Computed values

With DFT-r2SCAN, we obtain for Ni4Al3Ge [R3] a mean Bader basin volume V_Bader of Ni of 16.1 Å^3, a mean Bader basin volume V_Bader of Al of 5.9 Å^3 and a mean Bader basin volume V_Bader of Ge of 14.4 Å^3.

With DFT-r2SCAN, we obtain for GaAu2Ca6 [Fmmm] a mean Bader basin volume V_Bader of Ca of 19.0 Å^3, a mean Bader basin volume V_Bader of Au of 53.0 Å^3 and a mean Bader basin volume V_Bader of Ga of 48.0 Å^3.

Calculations on YNiRh2B [P4/mmm] with DFT-r2SCAN yield a mean Bader basin volume V_Bader of Y of 13.3 Å^3, a mean Bader basin volume V_Bader of Ni of 13.2 Å^3, a mean Bader basin volume V_Bader of Rh of 17.9 Å^3 and a mean Bader basin volume V_Bader of B of 7.1 Å^3.

With r2SCAN+rVV10, we obtain for Am3NaI8 [R-3m] a mean Bader basin volume V_Bader of Na of 10.0 Å^3, a mean Bader basin volume V_Bader of Am of 24.0 Å^3 and a mean Bader basin volume V_Bader of I of 51.6 Å^3.

With DFT-r2SCAN, we obtain for In3Pd4Ba2Sb [P-4m2] a mean Bader basin volume V_Bader of Ba of 26.6 Å^3, a mean Bader basin volume V_Bader of Pd of 24.6 Å^3, a mean Bader basin volume V_Bader of In of 22.6 Å^3 and a mean Bader basin volume V_Bader of Sb of 27.3 Å^3.

Calculations on anti-bixbyite Mg3P2 with DFT-r2SCAN yield a mean Bader basin volume V_Bader of Mg of 6.7 Å^3 and a mean Bader basin volume V_Bader of P of 44.1 Å^3.

With DFT-r2SCAN, we obtain for BaBeTh2N4 [Cmcm] a mean Bader basin volume V_Bader of Ba of 24.6 Å^3, a mean Bader basin volume V_Bader of Be of 2.0 Å^3, a mean Bader basin volume V_Bader of Th of 19.1 Å^3 and a mean Bader basin volume V_Bader of N of 17.1 Å^3.

With r2SCAN+rVV10, we obtain for Mg3Sb2 [P-3m1] a mean Bader basin volume V_Bader of Mg of 7.5 Å^3 and a mean Bader basin volume V_Bader of Sb of 53.5 Å^3.

Calculations on Co3FeB4 [Pm] with DFT-r2SCAN yield a mean Bader basin volume V_Bader of Fe of 8.6 Å^3, a mean Bader basin volume V_Bader of Co of 8.7 Å^3 and a mean Bader basin volume V_Bader of B of 6.7 Å^3.

Calculations on Sn4Co [Fdd2] with DFT-r2SCAN yield a mean Bader basin volume V_Bader of Co of 15.1 Å^3 and a mean Bader basin volume V_Bader of Sn of 26.1 Å^3.

Calculations on GaZnBa2 [P21/m] with DFT-r2SCAN yield a mean Bader basin volume V_Bader of Ba of 34.6 Å^3, a mean Bader basin volume V_Bader of Zn of 31.9 Å^3 and a mean Bader basin volume V_Bader of Ga of 36.6 Å^3.

With DFT-r2SCAN, we obtain for CuPdAsO6 [P-31c] a mean Bader basin volume V_Bader of Cu of 8.4 Å^3, a mean Bader basin volume V_Bader of Pd of 10.4 Å^3, a mean Bader basin volume V_Bader of As of 5.9 Å^3 and a mean Bader basin volume V_Bader of O of 10.8 Å^3.

Calculations on Sc6TiS8 [Fm-3m] with DFT-r2SCAN yield a mean Bader basin volume V_Bader of Sc of 10.4 Å^3, a mean Bader basin volume V_Bader of Ti of 10.7 Å^3 and a mean Bader basin volume V_Bader of S of 25.4 Å^3.

With DFT-r2SCAN, we obtain for Ca2AgGa2 [P4/mbm] a mean Bader basin volume V_Bader of Ca of 15.1 Å^3, a mean Bader basin volume V_Bader of Ag of 30.8 Å^3 and a mean Bader basin volume V_Bader of Ga of 28.1 Å^3.

Calculations on Ba6Ag2S [P21/c] with DFT-r2SCAN yield a mean Bader basin volume V_Bader of Ba of 42.5 Å^3, a mean Bader basin volume V_Bader of Ag of 58.0 Å^3 and a mean Bader basin volume V_Bader of S of 35.3 Å^3.

Calculations on AlZn3Zr3 [Imm2] with DFT-r2SCAN yield a mean Bader basin volume V_Bader of Zr of 17.3 Å^3, a mean Bader basin volume V_Bader of Zn of 20.3 Å^3 and a mean Bader basin volume V_Bader of Al of 15.3 Å^3.

Calculations on Np2O5 [P2/c] with r2SCAN+U yield a mean Bader basin volume V_Bader of Np of 15.9 Å^3 and a mean Bader basin volume V_Bader of O of 16.4 Å^3.

With DFT-r2SCAN, we obtain for Ir2RhRuLa6 [R3] a mean Bader basin volume V_Bader of La of 27.3 Å^3, a mean Bader basin volume V_Bader of Ru of 31.6 Å^3, a mean Bader basin volume V_Bader of Rh of 31.8 Å^3 and a mean Bader basin volume V_Bader of Ir of 33.8 Å^3.

With DFT-r2SCAN, we obtain for Ti2NiPtCu2Al2 [P-4m2] a mean Bader basin volume V_Bader of Ti of 9.6 Å^3, a mean Bader basin volume V_Bader of Ni of 18.3 Å^3, a mean Bader basin volume V_Bader of Pt of 25.5 Å^3, a mean Bader basin volume V_Bader of Cu of 15.2 Å^3 and a mean Bader basin volume V_Bader of Al of 7.7 Å^3.

With r2SCAN+rVV10, we obtain for NbNa5S4Cl2 [Amm2] a mean Bader basin volume V_Bader of Na of 9.9 Å^3, a mean Bader basin volume V_Bader of Nb of 14.4 Å^3, a mean Bader basin volume V_Bader of S of 39.1 Å^3 and a mean Bader basin volume V_Bader of Cl of 37.2 Å^3.

Calculations on PtPd3B2 [Pm] with DFT-r2SCAN yield a mean Bader basin volume V_Bader of Pd of 15.5 Å^3, a mean Bader basin volume V_Bader of Pt of 17.9 Å^3 and a mean Bader basin volume V_Bader of B of 6.3 Å^3.

Calculations on GaAg12Mg7 [R3m] with DFT-r2SCAN yield a mean Bader basin volume V_Bader of Mg of 6.2 Å^3, a mean Bader basin volume V_Bader of Ag of 24.3 Å^3 and a mean Bader basin volume V_Bader of Ga of 17.7 Å^3.

Calculations on RuNiHf2 [P4/mmm] with DFT-r2SCAN yield a mean Bader basin volume V_Bader of Hf of 13.5 Å^3, a mean Bader basin volume V_Bader of Ni of 17.4 Å^3 and a mean Bader basin volume V_Bader of Ru of 21.1 Å^3.

Calculations on Al3Nb12Sb [Pmmm] with DFT-r2SCAN yield a mean Bader basin volume V_Bader of Nb of 17.8 Å^3, a mean Bader basin volume V_Bader of Al of 15.1 Å^3 and a mean Bader basin volume V_Bader of Sb of 23.6 Å^3.

With DFT-r2SCAN, we obtain for Ca3Ni7Zn2 [R-3m] a mean Bader basin volume V_Bader of Ca of 12.7 Å^3, a mean Bader basin volume V_Bader of Ni of 15.9 Å^3 and a mean Bader basin volume V_Bader of Zn of 13.8 Å^3.

Calculations on IrAsSe [Pbca] with DFT-r2SCAN yield a mean Bader basin volume V_Bader of Ir of 18.2 Å^3, a mean Bader basin volume V_Bader of As of 16.6 Å^3 and a mean Bader basin volume V_Bader of Se of 19.5 Å^3.

Calculations on AuCu5Pd6 [Cmmm] with DFT-r2SCAN yield a mean Bader basin volume V_Bader of Pd of 15.6 Å^3, a mean Bader basin volume V_Bader of Cu of 11.1 Å^3 and a mean Bader basin volume V_Bader of Au of 16.9 Å^3.

With r2SCAN+rVV10, we obtain for InBa5I4 [I4/m] a mean Bader basin volume V_Bader of Ba of 32.5 Å^3, a mean Bader basin volume V_Bader of In of 65.0 Å^3 and a mean Bader basin volume V_Bader of I of 52.6 Å^3.

Calculations on Ga11Mg3 [Immm] with DFT-r2SCAN yield a mean Bader basin volume V_Bader of Mg of 7.5 Å^3 and a mean Bader basin volume V_Bader of Ga of 21.4 Å^3.

Calculations on ZnSr2Ge2Si [P63/mmc] with DFT-r2SCAN yield a mean Bader basin volume V_Bader of Sr of 19.8 Å^3, a mean Bader basin volume V_Bader of Zn of 19.9 Å^3, a mean Bader basin volume V_Bader of Ge of 28.6 Å^3 and a mean Bader basin volume V_Bader of Si of 30.1 Å^3.

With DFT-r2SCAN, we obtain for Rb3Ru2O6 [R3] a mean Bader basin volume V_Bader of Rb of 25.8 Å^3, a mean Bader basin volume V_Bader of Ru of 10.8 Å^3 and a mean Bader basin volume V_Bader of O of 15.2 Å^3.

Calculations on Ba3CdTi2O8 [P-3m1] with DFT-r2SCAN yield a mean Bader basin volume V_Bader of Ba of 24.2 Å^3, a mean Bader basin volume V_Bader of Cd of 13.6 Å^3, a mean Bader basin volume V_Bader of Ti of 8.1 Å^3 and a mean Bader basin volume V_Bader of O of 15.9 Å^3.